With DFT-PBEsol, we obtain for tetragonal YZrZn₂ (P4/mmm) an elastic Debye temperature θ_D of 294.1 K.
Calculations on orthorhombic K₂TeIBr₃ (Fmm2) with hybrid DFT (HSE06) yield an elastic Debye temperature θ_D of 109.9 K.
Calculations on monoclinic FePtAu₄ (C2/m) with EAM (force field) yield an elastic Debye temperature θ_D of 198.9 K.
With DFT-PBEsol, we obtain for Ca2GaGeAs (P21/m) an elastic Debye temperature θ_D of 255.7 K.